| formula | space group | case | functional | result |
|---|---|---|---|---|
| YNi2Ge3 | I4/mmm | - | DFT (r2SCAN) | mean E_vac for a set of vacancies 1.28 eV |
| LaInO(102) slab | P4/nmm | - | RPBE | ΔE_H (RPBE) -0.21 eV |
| ZnGaPS | R3m | - | HSE06 with spin-orbit coupling where it matters, at 300 K | m*_DOS,h (HSE06) 0.63 m_e |
| Sc8OsAu2 | C2/m | - | DFT (r2SCAN) | net spin moment 0.00 μB per atom |
| Y7BeIn8Te16 | C2 | - | DFT (r2SCAN) | mass per unit volume 5.61 g/cm³; ΔE vs. competing phases 72 meV/atom; cohesive energy Ec 3.78 eV atom⁻¹; electronic DOS g(EF) 0.09 per eV per atom |
| Mg4CdTe5 | P3m1 | - | r²SCAN+rVV10 | heat of formation -0.93 eV atom⁻¹ |
| AlGePo | R-3m | - | hybrid DFT (HSE06) | theoretical lowest direct bandgap 0.61 eV; theoretical Eg^SOC 0.32 eV |
| YCoW2O8 | Pc | - | r²SCAN+U | mass per unit volume 7.47 g/cm³ |
| GdO(NO3) (gadolinium oxynitrate) | Cmme | - | hybrid DFT (HSE06) | theoretical lowest direct bandgap 4.75 eV |
| MgZnSn2As4 | I-4 | Zn on Sn's site | the study of a defect (r²SCAN+rVV10, against HSE06's band edges) | formation energy of the defect with the Fermi level at mid-gap, under growth conditions that favour it 1.39 eV; E_form (lowest-energy defect site, midgap EF, growth conditions favouring the defect) 1.39 eV |
| Ta6CN2 | P-31m | Si interstitial defect (Si_{i}) | DFT (r2SCAN) | Si-induced change in net cell magnetic moment (one atom added) 0.00 μB |
| I3Br(10-1) slab | P-1 | - | r²SCAN+rVV10 | surface energy γ 0.14 J/m^2 |